When B5P2AsBi2 (space group C2) is calculated with DFT (r2SCAN), the static dielectric constant is 12.5.
We ran DFT (r2SCAN) on Cs2TlVSe4 (space group I-42m) (at 1 gigapascals) and found that its static dielectric constant is 10.9.
When LaAuOS (space group Cmme) is calculated with DFT-PBEsol (remark: doubtful), the static dielectric constant is 20.5.
When Mg2HfS3O (space group Cm) is calculated with DFT (r2SCAN), the static dielectric constant is 11.8.